First-principles data

With PBEsol+DMFT, we obtain for orthorhombic intermetallic FePd3Cu in Cmcm a computed band gap of 0.00 eV. Calculations on monoclinic WMoSSe3 in P21/m with vdW-DF2 yield a computed band gap of 0.80 eV. With sX-LDA, we obtain for triclinic TiSnSe4O12 in P-1 a computed band gap of 4.03 eV. With PBEsol+DMFT, we obtain for monoclinic yttrium chromium boride Y2Cr2B3 in C2/m (on the lattice of Y2Cr2C3) a computed band gap of 0.00 eV. Calculations on Zn3Pb5Se4Te4 in Cm (on the lattice of Zn3Hg5Se4Te4) with HSE06 yield a computed band gap of 0.87 eV. Calculations on tetragonal Pb2Cd2S3Te in P4mm with HLE17 yield a computed band gap of 0.69 eV. With evGW@r²SCAN, we obtain for tetragonal CTe2 in P42/mnm a computed band gap of 2.21 eV. With r²SCAN, we obtain for cubic intermetallic NbCoCu4 in F-43m (-3% biaxial strain in the (001) plane) a computed band gap of 0.00 eV. Calculations on trigonal HfNbCGe in P-3m1 (+1.2% biaxial strain in the (11-20) plane) with PBEsol yield a computed band gap of 0.00 eV. Calculations on rhombohedral Pb3SnS3Se in R3m with HSE06 yield a computed band gap of 0.55 eV. Calculations on monoclinic iridium rhodium silicide IrRhSi2 in P21/m (-1% biaxial strain in the (010) plane) with r²SCAN yield a computed band gap of 0.00 eV. Calculations on monoclinic Li2SOH2 in Pm with HSE06 yield a computed band gap of 4.86 eV.